Computed values

Zr5O2 (C2/c) by r2SCAN → reflectance (450 nm) 49 %, reflectance (550 nm) 50 %, reflectance (633 nm) 50 %, reflectance (650 nm) 50 %
Ca7Tl2PbN2 (Cmmm) by r2SCAN → reflectance (450 nm) 41 %, reflectance (550 nm) 41 %, reflectance (633 nm) 42 %, reflectance (650 nm) 41 %